When a Sr atom occupying an Y lattice site (Sr_Y) in B2 AlY (1 out of 16) is calculated with hybrid DFT (HSE06) (remark: doubtful: it includes the strain energy of another functional's geometry), the ΔE_sub is 1.18 eV. When Zn substituting for Si (5-fold site) in ZrNi2Si3 (space group C2/m) (1 in 24) is calculated with DFT (PBEsol) (remark: doubtful), the ΔE_sub is 2.23 eV. We ran r2SCAN+rVV10 on a Fe atom occupying a Rh lattice site (Fe_Rh) (site 1 of 2) in Rh2Mo (space group Pnma) (1 out of 16) and found that its ΔE_sub is 1.24 eV. We ran DFT (LDA) on a Bi atom occupying a Sb lattice site (Bi_Sb) (next to 6 Te) in GeSb4STe6 (space group P-3m1) (1 out of 12) (remark: doubtful: it includes the strain energy of another functional's geometry) and found that its ΔE_sub is -0.19 eV. When a Cl atom occupying a S lattice site (Cl_S) (site 1 of 3) in ordered ZnS0.5Se0.5 (space group Cm) (1 out of 9) is calculated with hybrid DFT (HSE06) (remark: doubtful: it includes the strain energy of another functional's geometry), the ΔE_sub is 1.88 eV. We ran DFT (PBEsol) on a Cd atom occupying a Zn lattice site (Cd_Zn) in kesterite ZnCu2GeTe4 (1 out of 4) and found that its ΔE_sub is 0.19 eV. When a Pb atom occupying a Ti lattice site (Pb_Ti) in hexagonal TiB2 (1 out of 8) is calculated with r2SCAN+SOC, the ΔE_sub is 10.24 eV. We ran DFT (r2SCAN) on Pb substituting for Ge (site 1 of 5) in Ti4GaGe7 (space group C2) (1 in 28) and found that its ΔE_sub is 1.50 eV. When Ge substituting for Al (site 3 of 3) in Ba2Ag3Al4Sn (space group C222) (1 in 12) is calculated with DFT (r2SCAN) (remark: doubtful), the ΔE_sub is -0.28 eV. When a Ta atom occupying a Nb lattice site (Ta_Nb) in 1T-NbS2 (1 out of 9) is calculated with r2SCAN+D3(BJ), the ΔE_sub is -0.13 eV. When Zn substituting for Al (next to 3 As and 1 P) in Al2BPAs2 (space group P3m1) (1 in 8) is calculated with DFT (LDA) (remark: doubtful), the ΔE_sub is 0.84 eV. We ran DFT (PBEsol) on a Ge atom occupying an O lattice site (Ge_O) (site 3 of 4) in monoclinic Sr2SiO4 (1 out of 16) and found that its ΔE_sub is 8.36 eV. When O substituting for F in Cs2CaMnF6 (space group Fm-3m) (1 in 18) is calculated with r2SCAN+rVV10, the ΔE_sub is 2.35 eV. We ran DFT (r2SCAN) on a Pb atom occupying a Ga lattice site (Pb_Ga) (site 1 of 3) in ordered In0.375Ga0.375Al0.25Sb (space group Cm) (1 out of 9) (remark: doubtful) and found that its ΔE_sub is 0.85 eV. We ran r2SCAN+rVV10 on a Ni atom occupying a Ta lattice site (Ni_Ta) in wolframite-type TaGaO4 (space group P2/c) (1 out of 4) and found that its ΔE_sub is 10.40 eV. We ran hybrid DFT (HSE06) on a Hf atom occupying a Nb lattice site (Hf_Nb) (14-fold site) in Mo3W2Nb4 (space group P-3m1) (1 out of 16) and found that its ΔE_sub is 0.55 eV.